Calculated properties

According to PET-OMAD-S (machine-learned potential), monoclinic CuAuNb2Sc2 (Cm) ((001) in-plane biaxial strain of +0.75%) has a mean atomic volume of 17.9 Å³ per atom.